fcc Cu Σ9[1-10](221) STGB | r2SCAN meta-GGA | shortest Cu-Cu contact: 2.36 Å